Within r2SCAN, Zr<sub>4</sub>C<sub>3</sub> (C2/c) (spin-orbit: if heavy) is found to have a resistivity at 300 K of a square wire 8 nm wide in r2SCAN, with any correction for spin-orbit coupling of 44.6 μΩ cm. Sc<sub>4</sub>P<sub>3</sub>S (Pm-3m) (spin-orbit: if heavy) was studied in r2SCAN, where its resistivity at 300 K of a square wire 8 nm wide in r2SCAN, with any correction for spin-orbit coupling equals 32.4 μΩ cm and its product of density and phonon-limited resistivity at 300 K equals 52.0 μΩ cm g/cm³. Within r2SCAN, LaBe2N2 (I4/mcm) (spin-orbit: if heavy) is found to have a resistivity at 300 K of a square wire 8 nm wide in r2SCAN, with any correction for spin-orbit coupling of 53.8 μΩ cm. Within r2SCAN, In<sub>6</sub>Mg<sub>5</sub> (C2/m) is found to have a resistivity at 300 K of a square wire 8 nm wide in r2SCAN, with any correction for spin-orbit coupling of 14.8 μΩ cm, a Drude lifetime of the electrons at 300 K of 9.4 fs, a phonon-limited resistivity at 77 K by Ziman's formula in r2SCAN, with any correction for spin-orbit coupling of 1.71 μΩ cm, a plasma energy in r2SCAN of 7.85 eV, a rise of the phonon-limited resistivity with temperature at 300 K in r2SCAN, with any correction for spin-orbit coupling of 0.347 % per K and a ratio of the highest to the lowest resistivity by direction in r2SCAN, with any correction for spin-orbit coupling of 1.37. Within r2SCAN, NiCoP<sub>4</sub> (P2<sub>1</sub>2<sub>1</sub>2) (spin-orbit: if heavy) is found to have a resistivity at 300 K of a square wire 8 nm wide in r2SCAN, with any correction for spin-orbit coupling of 67.4 μΩ cm. Within r2SCAN, YRu2GeC (Cmcm) (spin-orbit: if heavy) is found to have a resistivity at 300 K of a square wire 8 nm wide in r2SCAN, with any correction for spin-orbit coupling of 50.1 μΩ cm. Y3NiRh2 (P-3m1) (spin-orbit: if heavy) was studied in r2SCAN, where its resistivity at 300 K of a square wire 8 nm wide in r2SCAN, with any correction for spin-orbit coupling equals 24.2 μΩ cm. Zn<sub>14</sub>Cu<sub>3</sub>Ca<sub>2</sub> (R-3m) (spin-orbit: if heavy) was studied in r2SCAN, where its resistivity at 300 K of a square wire 8 nm wide in r2SCAN, with any correction for spin-orbit coupling equals 30.8 μΩ cm.